Computed values

According to transition-state theory on ωB97M(2)//PBE0-D3(BJ), the gas-phase reaction SnMe3(NMe2) → SnHMe3 + MeN=CH2 (remark: not checked against measurements) has a log10[k∞(200 °C)/s⁻¹] of -15.8, a log10[k∞(300 °C)/s⁻¹] of -10.7 and a log10[k∞(400 °C)/s⁻¹] of -7.1.
At the HSE06 level, B on Ga's site next to a vacancy of Ga in wurtzite GaN (P63mc) (charge 0, spin 3/2, about C1 symmetry, nucleus: N with 1 B at 1.60 Å and 2 Ga at 1.99 to 2.00 Å, with the most spin) shows a p-orbital spin population in the atom's PAW sphere of 0.542 electrons.
At the B2GP-PLYP-D3(BJ)//ωB97X-D3(BJ) level, the reaction WI(g) → W(g) + I(g) (remark: not checked against measurements; includes a large, rough spin-orbit shift; a ground state's spin is unsure) shows an energy required to break the bond at T = 0 K of 3.11 eV.
At the HSE06 on r²SCAN geometries level, a Ga atom (neighbours O at 1.85, 1.86 and 1.89 Å; nearest metal Ga at 2.99 Å; 1.91 Å from the defect) with the most spin in its sphere at an O vacancy (charge +1; the missing O was bonded to 3 Ga; nearest metals Ga at 1.9 Å, Ga at 2.0 Å, Ga at 2.5 Å, In at 3.2 Å and Ga at 3.3 Å) in amorphous oxide of In and Ga in the atomic ratio 1:2 (remark: a learned potential made the glass; it may ionize in a larger cell; this form is never the stable one in HSE06) shows a s-orbital spin population in the atom's PAW sphere of 0.145 electrons, a p-orbital spin population in the atom's PAW sphere of 0.111 electrons and a d spin density integrated over the atom's PAW sphere of 0.005 electrons.
At the LAK on r²SCAN geometries level, an In atom (bonded to 5 O at 2.07 to 2.34 Å) in amorphous indium gallium zinc oxide with an atomic ratio of In:Ga:Zn = 3:1:2 (defect-free quenched configuration #6) (remark: such values missed their lab check, which had only other elements; a learned potential made the glass; the sign means little, as η is near 1) shows a ¹¹⁵In NQCC (C_Q) of 178 MHz.
At the r2SCAN level, the Ga solute–vacancy exchange jump into a neighboring Mo site of molybdenum (Im-3m) (jump distance 2.73 Å, fractional displacement (0.5, 0.5, 0.5)) (remark: not checked against measurements) shows an activation barrier for the jump of 0.44 eV.
At the RPBE-D3//r²SCAN+rVV10 level, AlMe2Cl adsorbed on α-cristobalite SiO2(101) with 2.4 OSiMe3 and 2.4 OH per nm² (molecular adsorbate, areal density 0.61 nm⁻²) (remark: not checked against measurements; distant slab atoms move, so it may depend on the cell's size; one of several forms of this termination) shows a ΔE_ads relative to ½ [Al(CH3)2Cl]2(g) of -0.28 eV.
At the r²SCAN+rVV10 level, one He atom in amorphous InGaZnO4 (at one cell's lowest site, centred 2.49 Å from the nearest atom of the undisturbed glass, closest contact He to O 2.55 Å) (remark: not checked against measurements; a learned potential made the glass) shows a solution energy (relative to the free gas, negative if bound) of 0.07 eV and a zero-point energy correction to the solution energy of 0.04 eV.
According to rev-vdW-DF2, a CHCHCC surface species on C54-TiSi2(131) with Si and Ti in the outermost layer (axis lengths a < b < c) has a minimum bond length from adsorbed-species carbon to surface silicon of 1.90 Å, a minimum bond length from adsorbed-species carbon to surface titanium of 2.03 Å, a r_max(C–C), adsorbate-internal bonds of 1.45 Å and a d_max(C-H) within the adsorbate of 1.10 Å.
According to ωB97M(2) with measured sublimation enthalpies and rev-vdW-DF2's formation energy of the solid, the reaction Co(iPr-dad)2(g) + 3/2 Al(CH3)2Cl(g) → CoAl(s) + 1/2 AlCl3(g) + 23/6 CH3CHCH2(g) + 4 HCN(g) + 7/2 CH4(g) (iPr-dad: 1,4-diisopropyl-1,4-diazabutadiene) (remark: the same calculation in ωB97M-V missed its lab check) has a ΔH(298 K) of reaction of 3.53 eV.
At the r²SCAN-D4//ωB97X-D3(BJ) level, the reaction BH2I(g) + e⁻ → BHI(g) + H⁻(g) (remark: not checked against measurements) shows a thermochemical threshold at 0 K of 3.51 eV.
At the r2SCAN level, (Mg, Si)-codoped w-AlN with Mg on 16.7% and Si on 16.7% of cation sites ((0001) thin film under +3% biaxial strain, one quasirandom Al32Mg8Si8N48 supercell, monodomain state) (remark: not checked against measurements) shows a 33 component of the piezoelectric stress tensor e of 2.02 C/m2, a 31 component of the piezoelectric stress tensor e of -0.38 C/m2, a 15 component of the piezoelectric stress tensor e of -0.08 C/m2 and an e31,f piezoelectric coefficient of a substrate-clamped film of -1.15 C/m2.
At the CCSD(T)//ωB97X-D3(BJ) level, the AlH2⁺ + Cl + 2e⁻ channel in electron ionization of gaseous AlH2Cl (remark: not checked against measurements) shows a thermochemical threshold at 0 K of 12.24 eV.
At the HSE06 level, Mg-doped polar orthorhombic ZrO2 (Pca2₁) with Mg on 3.12% of cation sites and charge-compensating vacancies on 1.56% of O sites (σ = 0, single SQS configuration, Zr31MgO63) (remark: not checked against measurements) shows a B_VRH of 200 GPa and a shear modulus G (VRH) of 101 GPa.
According to HSE06, Mg in an interstitial position in cubic scandium sesquioxide (remark: a lower state may be missing; the carriers may be the host's own; this method missed its lab check on levels) has an emission bandwidth at room temperature for hole capture by a center of charge +1 of 0.66 eV.
At the detailed balance with unit sticking on r²SCAN+rVV10//rev-vdW-DF2 level, CH3CHCH2 adsorbed on the Co/Si termination of CoSi(100) (remark: the same calculation in rev-vdW-DF2 missed its lab check on binding energies; the slab's lower magnetic state isn't used) shows a log10 of the rate constant for desorption in s⁻¹ at 200 °C of 2.4, a log10 of the rate constant for desorption in s⁻¹ at 300 °C of 5.0 and a log10 of the rate constant for desorption in s⁻¹ at 400 °C of 6.7.
According to r²SCAN+rVV10, the etch step (*Si)3SiF + HCl(g) → (*Si)2SiClF + *SiH (HCl breaking the Si-Si back bond) on Si(111):H with one H per top Si (surface area of 1.15 nm² per cell) has an interatomic Si-Cl distance in the activated complex (bond made by the reaction) of 2.73 Å, an interatomic Si-H distance in the activated complex (bond made by the reaction) of 1.72 Å, a Cl-H separation at the saddle point (bond broken in the reaction) of 1.85 Å, a Si-Si interatomic distance at the saddle point, a bond the reaction breaks of 2.76 Å and a lower bound on the magnitude of the transition-state imaginary frequency of 524 cm^-1.
At the PW6B95-D3(BJ)//ωB97X-D3(BJ) level, the gas-phase silylation reaction MoOCl3 + SiH4 → MoO(SiH3)Cl2 + HCl (remark: not checked against measurements) shows a H(products) − H(reactants) at 298 K of 60.4 kJ mol⁻¹.
According to r²SCAN+rVV10, the band of the skeletal bend at C bonded to two C and N (mixed with the skeletal bend at CH bonded to two C and Ru; the highest in wavenumber of 3 such; one mode per cell) at the reacting site after the step aniline → NHPh* + H* (aniline dissociates at a bond to H) on bare Ru(0001) (1.0 nm² cell) (remark: such values missed their lab check in r2SCAN+rVV10; the product may have lower forms) has a band position (harmonic approximation) of 671 cm^-1.
At the PBEsol + Boltzmann transport level, bare, smooth C40-VSi2 (10-10) facet ending in a vanadium layer (terminated with the top layer 0.64 Å above the next ((Si)) layer, (1×1) surface cell) (remark: the same calculation in r2SCAN missed its lab check on pure metals) shows a surface diffuseness 1 − p (0 = fully specular) of 0.394, a surface-scattering contribution to the resistivity–thickness product per surface, thick-film limit, averaged over current directions of 10.67 μΩ cm nm, a thickness-normalized surface resistivity contribution, Δρ·t per surface, thick film, [1-210] current direction of 13.28 μΩ cm nm, a thickness-normalized surface resistivity contribution, Δρ·t per surface, thick film, [0001] current direction of 8.05 μΩ cm nm, a diffuse fraction (1 − p) for the unrelaxed atomic positions, 0 for mirror-like reflection of 0.366 and a resistivity increase due to surface scattering times film thickness, per surface, for thick films with specularity set to zero of 27.08 μΩ cm nm.
According to HSE06, O_i in a TiN(001)/a-SiO2/TiN(001) stack with 1.7 extra O atoms/nm² (2.0 angstrom from the electrode's outer atomic plane at interface no. 1, 8.6×10¹³ per square centimetre) (remark: one site in one model; only its sign was checked against measurements) has a change in the barrier to electrons at the gate electrode (positive when the effective work function goes up) of 0.40 eV.
At the r2SCAN level, Ba-doped polar orthorhombic HfO2 (Pca2₁) with Ba on 3.12% of cation sites and charge-compensating vacancies on 1.56% of O sites (biaxially strained (-1%) (111) film, single Hf31BaO63 SQS, coherent polarization reversal through the tetragonal structure) (remark: not checked against measurements) shows an energy barrier for polarization reversal of 81.0 meV per formula unit, an energy of the switched state relative to the initial state, with the dopant sites unchanged of 60.8 meV per formula unit and a c-axis spontaneous polarization, half the polarization change on switching of 49.1 μC cm⁻².
According to r2SCAN, a Si–C defect pair (Si(C)–C(i)) in 4H-carborundum (4H polytype, 0 charge state, C1 symmetry) has a C–C bond length at the defect of 1.476 Å and a total spin magnetic moment of 0 μ_B.
At the PBEsol on r²SCAN geometries level, an extra Sb atom in amorphous W2N (relaxed from the largest voids, mean over sites) (remark: not checked against measurements; a learned potential made the glass; the glass settled further at some sites) shows a solution energy referenced to bulk Sb of 0.08 eV.
According to ωB97M-V//r²SCAN+rVV10 with a CCSD(T) cluster correction, the etch step (*Ge)2(*SiH)GeH + H2O(g) + H2O(g) → (*Ge)2(*SiH)Ge(OH) + H2(g) + H2O(g) (H2O replacing H, with a second H2O as the proton's relay) on 2×1-reconstructed Si0.5Ge0.5(100) surface, one H per dimer atom (surface area of 1.22 nm² per cell) (remark: not checked against measurements; one random arrangement of the alloy) has a pre-reaction coadsorption energy of both molecules, negative when bound of -0.64 eV, a net reaction energy including product desorption, relative to the separated reactants of 0.10 eV, a final-state energy before desorption, relative to the separated reactants of -0.49 eV and a ΔE_des for both gaseous products of 0.58 eV.
According to r2SCAN, an H atom (of a hydroxyl; nearest O at 1.007 and 1.57 Å; its O has Zn at 1.91 Å (which has 4 O), Zn at 1.97 Å (4 O), Zn at 2.12 Å (5 O)) at interstitial H (charge -1; as a hydroxyl; nearest metals Zn at 2.5 Å, Zn at 2.6 Å, Zn at 2.6 Å, In at 2.9 Å and In at 2.9 Å) in amorphous In-Ga-Zn oxide (In:Ga:Zn = 5:1:3) (remark: such values missed their lab check, which had only other elements; a learned potential made the glass; metals trap two of the electrons, and in HSE06 such forms are almost never as stable as charge +1; includes a lasting rearrangement of the glass) has a ²H C_Q of 0.174 MHz and an asymmetry ηQ of the quadrupole coupling tensor of 0.02.
At the ωB97M-V//PBE0-D3(BJ) level, the gas-phase reaction CBr → C + Br shows a bond-breaking enthalpy at 298 K of 323.2 kJ mol⁻¹, a free energy change ΔG for the reaction at 298 K, 1 bar of 293 kJ mol⁻¹, a free energy change ΔG for the reaction at 500 K, 1 bar of 273 kJ mol⁻¹ and a free energy change ΔG for the reaction at 700 K, 1 bar of 252 kJ mol⁻¹.
According to scalar-relativistic LDA, an isolated C⁰–Lu⁰ atom pair (lowest-energy electronic solution found, vs. two non-interacting atoms) (remark: not checked against measurements) has an interaction potential at an internuclear distance of 1.1 Å of 20.28 eV, an interaction potential at an internuclear distance of 1.2 Å of 10.54 eV, an interaction potential at an internuclear distance of 1.3 Å of 4.698 eV, an interaction potential at an internuclear distance of 1.4 Å of 1.154 eV, an interaction potential at an internuclear distance of 1.5 Å of -1.201 eV and an interaction potential at an internuclear distance of 1.6 Å of -2.667 eV.
According to r2SCAN, Al-terminated C2/m CuAl(001) under a thin melt-quenched SiO2 layer (layer of 39 atoms per nm², mean of 2 samples, cut with its top layer 0.22 Å above the next (Al) layer, termination variant 1, 146 Å² surface cell, cell with β = 125°) (remark: a learned potential made the layer; the bare face reconstructs in this cell) has a mean Al-O nearest-neighbour distance for bonds between added atoms and the substrate of 1.82 Å and a mean Al-Si nearest-neighbour distance for bonds between added atoms and the substrate of 2.58 Å.
According to harmonic transition-state theory on rev-vdW-DF2, CH3CCH(ad) → CH3CC(ad) + H(ad) on β-Mo2N(001) (Mo/N-terminated) (remark: this method missed its lab check on barriers) has a 200 °C forward rate constant, log10(k/s⁻¹) of 10.1, a 300 °C forward rate constant, log10(k/s⁻¹) of 10.8, a 400 °C forward rate constant, log10(k/s⁻¹) of 11.3, a log10(k_rev/s⁻¹) at 300 °C, per site at unit coverages of 8.0 and a log10 of the reactive sticking probability at 300 °C of 0.0.
At the ωB97M-V//ωB97X-D3(BJ) (ωB97X-V for some structures) level, the gas-phase reaction MoOF4 + cyclo[CH2SiH2CH2SiH2] → MoO(CH2SiH2CH2SiH2F)F3 (second reactant: a molecular model of a carbosilane ring of two Si; surface modeled: a low-k organosilicate) shows an Eckart κ(T) for the highest transition state at T = 100 °C of 1, an Eckart κ(T) for the highest transition state at T = 200 °C of 1, an Eckart κ(T) for the highest transition state at T = 300 °C of 1 and an Eckart κ(T) for the highest transition state at T = 400 °C of 1.
According to r2SCAN, tellurium at the Σ5 (310)[001] symmetric tilt grain boundary in fcc silver (replacing Ag at the most open boundary site, coverage of one solute atom per 1.07 nm²) (remark: this method missed its lab check) has a solute binding energy relative to a substitutional site in bulk Ag, negative if bound of -0.65 eV.